Computed values

According to PBE0-D3(BJ), the gas-phase reaction Si(NMe2)3(OiPr) → SiH(NMe2)3 + Me2CO (remark: not checked against measurements) has an activation enthalpy at 298 K (one step) of 275.8 kJ/mol and an activation entropy at 298 K and 1 bar (one step) of -11 J/(mol K).
According to ωB97M(2)//PBE0-D3(BJ), the gas-phase reaction Ge(NiPr2)4 → Ge(NHiPr)(NiPr2)3 + propene (remark: not checked against measurements) has an activation enthalpy at 298 K (one step) of 263.1 kJ/mol.
At the r²SCAN-D4//ωB97X-D3(BJ) level, the gas-phase insertion WH2Cp2 + SiH2 → WH(SiH3)Cp2 (remark: the same calculation in ωB97M-V missed its lab check on activation energies) shows an activation enthalpy at 298 K (from separated reactants, singlet path) of -103.3 kJ/mol.
At the ωB97M(2)//PBE0-D3(BJ) level, the gas-phase reaction Ir(MeCp)(CO)2 + NH3 → Ir(NH2)(CO)2 + MeCpH (remark: not checked against measurements; the saddle lies below the separated products; the barrier from the reactants' complex may be much higher) shows an activation enthalpy at 298 K (one step, from separated reactants) of 126.9 kJ/mol.
At the r²SCAN-D4//ωB97X-D3(BJ) level, the gas-phase reaction CH3CH2SH + cyclo[OSiH2OSiH2] → CH3CH2SSiH2OSiH2OH (second reactant: a molecular model of a siloxane ring of two Si; surface modeled: silica) (remark: not checked against measurements) shows an activation enthalpy at 298 K (from separated reactants, singlet path) of 64.9 kJ/mol.
According to CCSD(T)//PBE0-D3(BJ), the gas-phase reaction PCl3 + H2O → PCl2(OH) + HCl (remark: not checked against measurements; the barrier from the reactants' complex may be much higher) has an activation enthalpy at 298 K (one step, from separated reactants) of 187.2 kJ/mol.
At the PBE0-D3(BJ)//ωB97X-D3(BJ) level, the gas-phase silylation Rh(acac)3 + SiH4 → Rh(SiH3)(acac)2 + Hacac (Hacac: acetylacetone (enol), acac: acetylacetonate) (remark: not checked against measurements; part of the path wasn't followed, so the barrier may be higher) shows an activation enthalpy at 298 K (from separated reactants, singlet path) of 102.0 kJ/mol.
According to ωB97M(2)//PBE0-D3(BJ), the gas-phase reaction ZnCl(NEt2) → ZnHCl + EtN=CHMe (remark: not checked against measurements) has an activation enthalpy at 298 K (one step) of 178.9 kJ/mol.
At the ωB97M-V//ωB97X-D3(BJ) level, NbF5 + H2O2 → Nb(OOH)F4 + HF (gas-phase protonolysis) (remark: this method missed its lab check on activation energies) shows an activation enthalpy at 298 K (from separated reactants, singlet path) of 18.4 kJ/mol.
According to r²SCAN-D4//ωB97X-D3(BJ), the gas-phase addition MoO2(acac)2 + NH3 → MoO(acac)2(NH2)(OH) (acac: acetylacetonate) (remark: not checked against measurements) has an activation enthalpy at 298 K (from separated reactants, singlet path) of 111.6 kJ/mol.
According to PBE0-D3(BJ)//ωB97X-D3(BJ), the addition reaction MoOCl3 + SiH4 → MoH(SiH3O)Cl3 in the gas phase (remark: not checked against measurements) has an activation enthalpy at 298 K (from separated reactants, doublet path) of 58.1 kJ/mol.
According to ωB97M-V//ωB97X-D3(BJ), the gas-phase protolysis SiHCl3 + (CH3)2NNH2 → SiHCl2NHN(CH3)2 + HCl (remark: this method missed its lab check on activation energies) has an activation enthalpy at 298 K (from separated reactants, singlet path) of 45.1 kJ/mol.
At the ωB97M-V//PBE0-D3(BJ) in PySCF level, the gas-phase reaction SiHCl3 → SiCl2 + HCl (remark: this method missed its lab check on main-group barriers) shows an activation enthalpy at 298 K (one step) of 290.2 kJ/mol.
At the ωB97M-V//PBE0-D3(BJ) level, the gas-phase reaction SiH2F2 → SiHF + HF (remark: this method missed its lab check on main-group barriers) shows an activation enthalpy at 298 K (one step) of 364.5 kJ/mol.
According to CCSD(T)//ωB97X-D3(BJ), the silyl-transfer reaction MoO2F2 + SiHCl3 → MoO2(SiCl3)F + HF in the gas phase (remark: not checked against measurements; its basis overbinds saddles with such heavy atoms, so the barrier is probably too low) has an activation enthalpy at 298 K (from separated reactants, singlet path) of 179.0 kJ/mol.
At the CCSD(T)//PBE0-D3(BJ) level, the gas-phase reaction SiCl3(NHtBu) → SiCl3(NH2) + Me2C=CH2 (remark: not checked against measurements) shows an activation enthalpy at 298 K (one step) of 280.4 kJ/mol.
At the r²SCAN-D4//PBE0-D3(BJ) level, the gas-phase reaction Sn(OMe)4 + HF → SnF(OMe)3 + MeOH (remark: not checked against measurements; the saddle lies below the separated products; the reactants first form a complex; the barrier from the reactants' complex may be much higher) shows an activation enthalpy at 298 K (one step, from separated reactants) of -52.1 kJ/mol.
According to PBE0-D3(BJ), the gas-phase reaction AsH2(NEtMe) → AsH + HNEtMe (remark: not checked against measurements; the products need a change of spin) has an activation enthalpy at 298 K (one step) of 166.2 kJ/mol and an activation entropy at 298 K and 1 bar (one step) of -1 J/(mol K).
At the ωB97M-V//PBE0-D3(BJ) level, the gas-phase reaction MoHCl3(PMe3)2 → MoCl2(PMe3)2 + HCl (remark: not checked against measurements; the products need a change of spin) shows an activation enthalpy at 298 K (one step) of 171.9 kJ/mol, a Gibbs energy of activation at 298 K and 1 bar (one step) of 169 kJ/mol, a Gibbs energy of activation at 500 K and 1 bar (one step) of 167 kJ/mol and a Gibbs energy of activation at 700 K and 1 bar (one step) of 167 kJ/mol.
According to ωB97M-V//PBE0-D3(BJ), the gas-phase reaction InH2(iBu) → InH + isobutane (remark: not checked against measurements; unsure, as CCSD(T) disagrees) has an activation enthalpy at 298 K (one step) of 226.8 kJ/mol, a Gibbs energy of activation at 298 K and 1 bar (one step) of 227 kJ/mol, a Gibbs energy of activation at 500 K and 1 bar (one step) of 227 kJ/mol and a Gibbs energy of activation at 700 K and 1 bar (one step) of 228 kJ/mol.
According to r²SCAN-D4//ωB97X-D3(BJ), the vapor-phase ligand metathesis of MoO2Cl2 with SiH2I2 giving MoO2ClI and SiH2ClI (remark: not checked against measurements) has an activation enthalpy at 298 K (from separated reactants, singlet path) of 92.0 kJ/mol.
At the PW6B95-D3(BJ)//ωB97X-D3(BJ) level, gas-phase CH4 activation by Co(CO)2(NO) through oxidative addition to yield CoH(CH3)(CO)2(NO) (remark: the same calculation in ωB97M-V missed its lab check on activation energies; spin-contaminated) shows an activation enthalpy at 298 K (from separated reactants, singlet path) of 134.9 kJ/mol.
At the ωB97M-V//PBE0-D3(BJ) level, the gas-phase reaction Ir(allyl)(C2H4)2 + NH3 → Ir(NH2)(C2H4)2 + propene (remark: not checked against measurements; the barrier from the reactants' complex may be much higher) shows an activation enthalpy at 298 K (one step, from separated reactants) of 115.1 kJ/mol, a Gibbs energy of activation at 298 K and 1 bar (one step, from separated reactants) of 167 kJ/mol, a Gibbs energy of activation at 500 K and 1 bar (one step, from separated reactants) of 201 kJ/mol and a Gibbs energy of activation at 700 K and 1 bar (one step, from separated reactants) of 235 kJ/mol.
At the ωB97M-V//ωB97X-D3(BJ) level, the gas-phase reaction Si(CH3)3(NHSi(CH3)3) + Si(NH2)4 → Si(CH3)3(NHSi(NH2)3) + Si(CH3)3(NH2) (second reactant: a molecular model of an amino group; surface modeled: silicon nitride) (remark: not checked against measurements) shows an activation enthalpy at 298 K (from separated reactants, singlet path) of 159.3 kJ/mol.